First-principles data

| Compound | System | Functional | Remark | Result |
|---|---|---|---|---|
| second TS for breaking the Ge-Ge bond of Ge(OH)F2-GeH3 (model cluster for germanium) by HF2⁻ in water | 3 further explicit waters, etchant at 1 mol/L, associative path; at this point: Ge-F forms and 3 H transfers | B3LYP-D4/C-PCM | - | length of the Ge–Ge bond to the leaving group 2.440 Å; modulus of the imaginary frequency ωi 133 1/cm; forming Ge–F bond distance 2.231 Å; forming bond–leaving group bond angle 81 ° |
| second transition state in the aqueous cleavage of the Ge-Ge bond of Ge(GeH3)2(OH)-GeH3 (a cluster model of germanium) by water (helped by NH3) | 3 further explicit waters, etchant at 1 mol/L, associative path; at this point: Ge-Ge breaks | B3LYP-D4/C-PCM | - | length of the Ge–Ge bond to the leaving group 3.092 Å; modulus of the imaginary frequency ωi 43 1/cm |
| first transition state in the aqueous cleavage of the Ge-Ge bond of Ge(OH)-Ge at a corner of a ten-atom cage cut from germanium and capped with H, as on a (111) face (a cluster model of germanium) by HF2⁻ | 3 further explicit waters, etchant at 1 mol/L, associative path; at this point: Ge-F forms and H transfer | B3LYP-D4/C-PCM | - | length of the Ge–Ge bond to the leaving group 2.521 Å; modulus of the imaginary frequency ωi 38 1/cm; forming Ge–F bond distance 2.256 Å; forming bond–leaving group bond angle 170 ° |
| first intermediate in the aqueous cleavage of the Ge-Ge bond of GeH2(GeH3)-GeH3 (a cluster model of germanium) by F⁻ | 2 further explicit waters, etchant at 1 mol/L, direct path with no adduct; at this point: with the bond broken and a new group on the center | B3LYP-D4/C-PCM | - | length of the Ge–Ge bond to the leaving group 3.528 Å; interatomic distance between Ge and F in the new bond 1.925 Å; ∠(new ligand–central atom–leaving group) 164 ° |
| the intermediate in the aqueous cleavage of the Ge-Ge bond of Ge(OGeH3)(GeH3)2-GeH3 (a cluster model of germanium under its native oxide) by OH⁻ | 3 further explicit waters, etchant at 1 mol/L, direct path with no adduct; at this point: with the bond broken and a new group on the center | B3LYP-D4/C-PCM | a structure keeps a stray imaginary mode | length of the Ge–Ge bond to the leaving group 4.332 Å |
| the third transition state in the aqueous cleavage of the Ge-Ge bond of GeH(OH)2-GeH3 (a cluster model of germanium) by HF2⁻ with NH4⁺ | 3 further explicit waters, etchant at 1 mol/L, its parts already together, associative path; at this point: H transfer | B3LYP-D4/C-PCM | - | length of the Ge–Ge bond to the leaving group 7.204 Å; modulus of the imaginary frequency ωi 982 1/cm |
| intermediate in the aqueous cleavage of the Ge-Ge bond of GeH(OH)2-GeH3 (a cluster model of germanium) by water (helped by H3PO4) | 3 further explicit waters, etchant at 1 mol/L, direct path with no adduct; at this point: with the bond broken and a new group on the center | B3LYP-D4/C-PCM | - | length of the Ge–Ge bond to the leaving group 4.163 Å |
| second intermediate in the aqueous cleavage of the Ge-Ge bond of Ge(OGeH3)2(GeH3)-GeH3 (a cluster model of germanium under its native oxide) by HF | 3 further explicit waters, etchant at 1 mol/L, associative path; at this point: with the bond broken and a new group on the center | B3LYP-D4/C-PCM | - | length of the Ge–Ge bond to the leaving group 4.561 Å; interatomic distance between Ge and F in the new bond 1.801 Å; ∠(new ligand–central atom–leaving group) 150 ° |
| the third transition state in the aqueous cleavage of the Ge-Ge bond of Ge(OGeH3)(GeH3)2-GeH3 (a cluster model of germanium under its native oxide) by water | 3 further explicit waters, in pure water, associative path; at this point: H transfer | B3LYP-D4/C-PCM | - | length of the Ge–Ge bond to the leaving group 4.439 Å; modulus of the imaginary frequency ωi 884 1/cm |
| first intermediate in the aqueous cleavage of the Ge-Ge bond of Ge(GeH3)(OH)2-GeH3 (a cluster model of germanium) by HF | 6 further explicit waters, etchant at 1 mol/L, associative path; at this point: adduct | B3LYP-D4/C-PCM | - | length of the Ge–Ge bond to the leaving group 2.439 Å; interatomic distance between Ge and F in the new bond 2.115 Å; ∠(new ligand–central atom–leaving group) 83 ° |
| second TS for breaking the Ge-Ge bond of Ge(GeH3)3-GeH3 (model cluster for germanium) by NH2O⁻ in water | 3 further explicit waters, etchant at 1 mol/L, direct path with no adduct; at this point: H transfer | B3LYP-D4/C-PCM | - | length of the Ge–Ge bond to the leaving group 4.524 Å; modulus of the imaginary frequency ωi 1277 1/cm |